Calculated properties

| Crystal | Symmetry | Method | L* | CIELAB a* | CIE b* | C* |
|---|---|---|---|---|---|---|
| TaP | P-6m2 | r2SCAN meta-GGA | 75 | 0.00 | 4 | 4 |
| Zn6AuTi | P4/mmm | r2SCAN meta-GGA | 81 | 0.00 | 0.00 | 0.00 |
| V3Hf2Si4 | P21/c | r2SCAN meta-GGA | 75 | 1 | 3 | 4 |
| La6Ge2SiTe3 | C2/m | r2SCAN+rVV10 | 64 | -3 | -5 | 5 |
| Zn2Au4CuSc | R-3m | r2SCAN meta-GGA | 81 | 5 | 4 | 6 |
| RhRuNiTi | Pmmm | r2SCAN meta-GGA | 85 | -1 | 0.00 | 1 |
| Y5La3Se8 | R-3m | r2SCAN+rVV10 | 73 | 1 | 37 | 37 |
| BaPt5Ge2 | Immm | r2SCAN meta-GGA | 79 | -1 | 3 | 3 |
| Bi8Au2Rh3 | Cmmm | r2SCAN+rVV10 | 81 | 1 | 2 | 2 |
| Rh2Mg9Ca | I41/amd | r2SCAN meta-GGA | 86 | 1 | 0.00 | 1 |
| Al5Cu4Pd | P4/mmm | r2SCAN meta-GGA | 87 | -2 | 2 | 3 |
| SnCe3 | Pm-3m | r2SCAN meta-GGA | 80 | -2 | 2 | 2 |
| PtY | Cmcm | r2SCAN meta-GGA | 73 | -5 | -4 | 7 |
| Fe2Co5Ni | I4/mmm | r2SCAN meta-GGA | 83 | -1 | 6 | 6 |
| YMg2P2 | P-3m1 | r2SCAN meta-GGA | 52 | 1 | -17 | 17 |
| In9Co2Ba | P6/mmm | r2SCAN meta-GGA | 82 | 2 | -3 | 3 |
| Ag10YBa | Pmmm | r2SCAN meta-GGA | 88 | -2 | 15 | 15 |
| IrLaPN | P4/nmm | r2SCAN meta-GGA | 67 | 3 | 9 | 9 |
| Cu2AsO4 | I41/amd | r2SCAN+U | 43 | -2 | -2 | 3 |
| Pd4CaSr2As3 | P-4m2 | r2SCAN meta-GGA | 69 | 6 | 0.00 | 6 |
| Zr3Mg | Pmmn | r2SCAN meta-GGA | 81 | -1 | 1 | 2 |
| Cu2GeTe2Se | Imm2 | r2SCAN+rVV10 | 60 | 1 | -7 | 7 |
| AlAuAg2 | P4/nmm | r2SCAN meta-GGA | 88 | -2 | 0.00 | 2 |
| Zn6Mg6Y | Immm | r2SCAN meta-GGA | 90 | 0.00 | 0.00 | 0.00 |